- GdMnGe2O7 (Cmme): DFT (r2SCAN) maximum local spin moment 6.757 Bohr magnetons
- Rb2RuCl5Br (I4mm), (100) slab, film 3.5 angstroms in thickness: DFT (r2SCAN) maximum local spin moment 1.476 Bohr magnetons